First-principles data

Formula, System, Functional, Remark, Result
surface reaction H2O2(ads) → 2 OH(ads) on Rh(111) with 1.9 preadsorbed Cp ligands per nm², slab area 1.57 × 10⁻¹⁴ cm² per cell, r²SCAN+rVV10//rev-vdW-DF2, the same calculation in rev-vdW-DF2 missed its lab check on clean surfaces' barriers; the slab's lower magnetic state isn't used, energy barrier for the surface reaction from the adsorbed initial state 0.07 eV; activation energy of the reverse reaction from the separately adsorbed products 3.12 eV
4H-SiC (P63mc) doped with lead to 1.3×10²¹ cm⁻³ (2.78% of the silicon sites), "neutral impurity under periodic boundary conditions, hexagonal-layer site surrounded by 4 C, site-symmetry group 3m, cell held at the undoped r2SCAN lattice, without spin-orbit coupling", LAK on r²SCAN geometries, "the same calculation in HSE06 missed its lab check; another form is close in energy, and other methods may prefer it", calculated ΔE_g on doping (host-like band edges) -0.073 eV